{"formula": "α-cristobalite SiO2(101) with 4.9 single silanols per nm²", "case": "reaction O-H* + AlH3(NEtMe2) → O-AlH2(NEtMe2)* + H2 (first ligand exchange), 1.63 nm² cell", "xc": "transition-state theory on RPBE//r2SCAN+rVV10", "remark": "r2SCAN+rVV10 missed its lab check on barriers", "log10 k for the surface reaction of the adsorbed reactant (k in s⁻¹, 100 °C)": 3.6}